{"compound": "Hf4CN3", "space_group": "C2/c", "method": "GGA-PBEsol", "enthalpy of formation [eV atom⁻¹]": -1.78}
{"compound": "Zr3NbIn2C2", "space_group": "P3m1", "method": "LAK", "remark": "doubtful: it includes the strain energy of another functional's geometry", "enthalpy of formation [eV atom⁻¹]": -0.70}
{"compound": "Au3Ag4Cu2Sn3", "space_group": "P3m1", "method": "HSE", "enthalpy of formation [eV atom⁻¹]": 0.09}
{"compound": "FeCoMnNi", "space_group": "P2/m", "method": "DFT-LDA", "remark": "not the ground state; doubtful: it includes the strain energy of another functional's geometry", "enthalpy of formation [eV atom⁻¹]": 0.03}